PET-MAD-S 1.6+D3(BJ) (machine-learned potential) run on NbTaSb₂ (Imm2) finished: volume = 21 Å³ per atom
DFT (PBEsol) run on BaSrZr2O6 (Amm2), -1.5% uniaxial strain along [010] finished: lattice constant a = 8.337 Å, lattice constant b = 5.795 Å, lattice constant c = 5.935 Å, density = 5.830 g/cm³, mean distance to the nearest neighbour = 2.208 Å, shortest distance from Sr to its first shell of neighbours = 2.700 Å
PBE+U run on CrMn₄O₈ (C2/m) finished: net magnetic moment = 1.4 μB per atom
r2SCAN meta-GGA run on HfSiN₂O (P2₁) finished: bulk modulus = 86 GPa
GLLB-SC run on 8H-ZnS (P63mc), -2% biaxial strain in the (0001) plane finished: hole mass (harmonic mean over directions) = 0.480 m_e [experiment: unstrained ZnS (phase not stated): hole mass 0.58 m_e (300 K, zincblende and wurtzite not distinguished)]
PBE+D3 run on AlIn₂As₂Sb (Imm2), +2% [001] uniaxial strain finished: energy relative to the unstrained cell = 1.685 meV/atom, uniaxial stress, positive in tension = 0.981 GPa
DFT (PBEsol) run on Zn₆SeS₂Te₃ (P31m), biaxially strained by +1.6% in the (0001) plane finished: volume = 25 Å³ per atom
SevenNet-0 (machine-learned potential) run on ReIrLi₂O₆ (R3) (remark: without LO-TO splitting) finished: highest zone-center phonon frequency = 731 cm⁻¹